[PBEsol ΔSCF on r²SCAN+rVV10 geometries] bare Co(0001), surface Co atom (bonded to 9 Co, and to Si of the adsorbate; level with the adsorbate-free surface's top heavy atom; one of 3 alike) beside reacted SiMe3Cl (split into C2H6Si (on Co), CH3 (on Co) and Cl (on Co)), coverage 1.19 per nm² (remark: its lab check passed, but had no case like this; other products may be lower; about the mean of a spin-split line): core-level Co 2p3/2 binding-energy shift (relative to the substrate's own line) = -0.08 eV